1. Sr2Cu2O5 (Pbam), +2.4% [100] uniaxial strain: HSEsol (remark: doubtful) calculated band gap 0.50 eV
2. Ba3GeS4 (P4/mmm): TASK calculated band gap 1.87 eV